Calculations on an O atom (bonded to 2 Ga and 1 Zn; 3.16 Å from the defect) at interstitial H (charge -1; as H on metal; nearest metals Zn at 1.7 Å, Zn at 1.8 Å, Zn at 2.9 Å, In at 3.0 Å and Ga at 3.6 Å) in low-density a-InGaZnO4 model with ρ = 5.24 g·cm⁻³ with HSE06 on r²SCAN geometries (remark: such values missed their lab check; a learned potential made the glass; usually not the lowest form at this charge; includes a lasting rearrangement of the glass) yield a C_Q(¹⁷O) of 5.51 MHz.